Simulation summary

Compound & Symmetry & System & Functional & Remark & Result \\
\hline
LaYH4 & P4/mmm & 1 + 1 superlattice & DFT (PBEsol) & - & ρ_0λ averaged over transport directions 16.83 10⁻¹⁶ Ω m²; in-plane ρλ product 16.66 10⁻¹⁶ Ω m²; ρλ along the c-axis 17.18 10⁻¹⁶ Ω m²; isotropic Poisson ratio (VRH) 0.257; v_L (polycrystal) 5.209 km/s; polycrystalline shear wave velocity 2.979 km/s \\
CuNi2Hf & P4/mmm & - & DFT (PBEsol) & - & ρ_0λ averaged over transport directions 14.49 10⁻¹⁶ Ω m²; in-plane ρλ product 11.32 10⁻¹⁶ Ω m²; ρλ along the c-axis 32.89 10⁻¹⁶ Ω m²; isotropic Poisson ratio (VRH) 0.308; v_L (polycrystal) 4.989 km/s; polycrystalline shear wave velocity 2.628 km/s \\
NiRh2TiB & P4/mmm & - & r2SCAN meta-GGA & - & ρ_0λ averaged over transport directions 14.19 10⁻¹⁶ Ω m²; in-plane ρλ product 14.70 10⁻¹⁶ Ω m²; ρλ along the c-axis 13.28 10⁻¹⁶ Ω m² \\
GaMoTi2 & P4/mmm & - & DFT (PBEsol) & - & ρ_0λ averaged over transport directions 11.75 10⁻¹⁶ Ω m²; in-plane ρλ product 10.34 10⁻¹⁶ Ω m²; ρλ along the c-axis 16.16 10⁻¹⁶ Ω m²; isotropic Poisson ratio (VRH) 0.324; v_L (polycrystal) 5.778 km/s; polycrystalline shear wave velocity 2.947 km/s \\
Sc2SeP & R3m & - & DFT (PBEsol) & - & ρ_0λ averaged over transport directions 18.66 10⁻¹⁶ Ω m²; in-plane ρλ product 13.57 10⁻¹⁶ Ω m²; ρλ along the c-axis 74.49 10⁻¹⁶ Ω m²; isotropic Poisson ratio (VRH) 0.232; v_L (polycrystal) 6.390 km/s; polycrystalline shear wave velocity 3.774 km/s \\
NbHfP2 & R3m & - & DFT (PBEsol) & - & ρ_0λ averaged over transport directions 12.60 10⁻¹⁶ Ω m²; in-plane ρλ product 13.88 10⁻¹⁶ Ω m²; ρλ along the c-axis 10.63 10⁻¹⁶ Ω m²; isotropic Poisson ratio (VRH) 0.290; v_L (polycrystal) 5.809 km/s; polycrystalline shear wave velocity 3.158 km/s \\
WAl2 & Cmcm & - & r2SCAN meta-GGA & doubtful & ρ_0λ averaged over transport directions 37.18 10⁻¹⁶ Ω m² \\
CoAgSn2 & P-3m1 & - & DFT (PBEsol) & - & ρ_0λ averaged over transport directions 10.30 10⁻¹⁶ Ω m²; in-plane ρλ product 7.816 10⁻¹⁶ Ω m²; ρλ along the c-axis 28.34 10⁻¹⁶ Ω m²; isotropic Poisson ratio (VRH) 0.330; v_L (polycrystal) 4.169 km/s; polycrystalline shear wave velocity 2.102 km/s \\